Calculated properties

| crystal | symmetry | system | functional | remark | result |
|---|---|---|---|---|---|
| monoclinic Mn-Co-Pd-Ni compound MnCoPd₂Ni₂ | P2/m | +1.5% uniaxial strain along [010] | PBEsol | - | a-axis length 4.366 angstrom; b 2.691 angstrom; c lattice constant 6.315 angstrom; crystal density 9.966 g cm⁻³; mean nearest-neighbor separation 2.517 angstrom; minimum first-shell distance around Ni 2.492 angstrom |
| tetragonal Na₂SnBrI₃ | I4mm | - | PET-OMat-S (machine-learned potential) | without LO-TO splitting | highest-frequency Γ mode without LO–TO splitting 180 1/cm |